First-principles data

Calculations on non-crystalline Sb$_{59}$Te$_{41}$ with r2SCAN with HSE06's shift (remark: a learned potential made the glass) yield a refractive index at 1550 nm of 5.616.
With r2SCAN with HSE06's shift, we obtain for non-crystalline Te$_{54}$Se$_{27}$Ga$_{19}$ (remark: a learned potential made the glass) a refractive index at 1550 nm of 4.117.
Calculations on non-crystalline Se$_{52}$Te$_{32}$Ga$_{16}$ with r2SCAN with HSE06's shift (remark: a learned potential made the glass) yield a refractive index at 1550 nm of 3.670.
Calculations on amorphous As19Ge6Se75 with r2SCAN with HSE06's shift (remark: a learned potential made the glass) yield a refractive index at 1550 nm of 2.672.